Computed values

LuIrSn in No. 189, (10-10) surface plane, 12.9 Å film by r²SCAN -> mean distance to the nearest neighbour 2.755 Å, distance between the film's outermost nuclei 11.27 Å, shortest distance between two atoms 2.677 Å
CrCoPt2 in P4/mmm by PBEsol+DMFT -> largest lasting moment of a d shell in the paramagnet 2.761 μB, largest instantaneous moment of a d shell 3.245 μB
Ti5In11 in No. 99, Zn_In defect (site 6 of 7), 1 in 22 by r2SCAN+SOC (remark: doubtful: it includes the strain energy of another functional's geometry) -> substitution energy 0.07 eV
BeCdGe2As4 in No. 82, Al_Cd defect, 1 in 5 by HSE -> calculated widest gap near the Fermi level 0.985 eV, calculated gap between filled and empty levels 0.000 eV